First-principles data

Ga5P3As2 (space group R3m) by PET-OMat-S (machine-learned potential) (remark: without LO-TO splitting) -> highest-frequency Γ mode without LO–TO splitting 363 cm^-1
InGaSe3 (space group P6_3/mmc) by PET-OMAD-S (machine-learned potential) -> G_Hill 16.12 GPa, modulus of elasticity (Hill average) 44.46 GPa, elastic tensor component C11 81.64 GPa, elastic tensor component C12 68.67 GPa, elastic tensor component C13 38.51 GPa, elastic tensor component C33 97.69 GPa
Ca2SnPBr3 (space group P4/mmm), -0.75% uniaxial strain along [100] by PBEsol -> mean atomic volume 28 Å3/atom
ZrHfO4 (space group P4/mmm) by PBE -> mean atomic volume 11 Å3/atom
MoRu3 (space group P6_3/mmc) by SevenNet-l3i5 (machine-learned potential) -> mean atomic volume 14 Å3/atom
TiO2 (space group P3221) by PBE (remark: without LO-TO splitting) -> highest-frequency Γ mode without LO–TO splitting 955 cm^-1; vs experiment: TiO2 (rutile, P42/mnm): highest zone-centre phonon 24.78 THz, or 826.6 cm⁻¹ (B2g mode, Raman scattering)
CSiO4 (space group Cmmm) by PBEsol (remark: doubtful) -> b lattice parameter 6.167 angstrom
GaAl2As3 (space group P3m1), -2.4% isotropic strain within the (0001) plane by PET-MAD-S 1.6+D3(BJ) (machine-learned potential) -> lowest zone-center optical phonon frequency (negative if imaginary) 62.00 cm^-1